Simulation summary

PBE+D3(BJ) gives VSe2 (P-3m1) (+2.25% (0001) biaxial strain, out-of-plane dimension fixed) a mean nearest-neighbor separation of 2.487 Å, a shortest Se–neighbor distance in the first coordination shell of 2.487 Å and a first-shell Se bond distance (max.) of 2.487 Å.